Calculated properties

Within DFT-r2SCAN, Ga on Si's site near the interface of amorphous SiO2 on amorphous InGaZnO4 (0.3 Å into the amorphous SiO2 from interface 2, at a site bonded to 4 O) (remark: one site in one model; shallow levels aren't counted) is found to have a stable charge with the Fermi level at the VBM of amorphous InGaZnO4 of 0.00 e and a stable charge with the Fermi level at the CBM of amorphous InGaZnO4 of -1 e. Within RPBE-D3//r2SCAN+rVV10, NH2 on Si-H-terminated α-cristobalite SiO2(101) (4.9 Si-H per nm²) (adsorbed without dissociation, 0.61/nm²) (remark: not checked against measurements; at best metastable, as a reacted form is lower in r2SCAN+rVV10) is found to have an adsorption energy (negative if bound) of -0.15 eV.